Within LDA, polar orthorhombic (Pca21) Hf0.5Zr0.5O2 with Ho on 18.8% of the cation sites and compensating vacancies on 4.69% of the O sites (σ = 0, Hf13Zr13Ho6O61 SQS (one configuration), monodomain, direction 1 = longest axis, direction 3 = +P defined from the fluorite structure) (remark: not checked against measurements; the polar phase is strongly distorted; a more distorted form of the stress-free polar phase is lower) is found to have a piezoelectric modulus e31 of 3.72 C/m², a piezoelectric modulus e32 of 0.66 C/m², a piezoelectric modulus e15 of 0.49 C/m² and a piezoelectric modulus e24 of 0.85 C/m².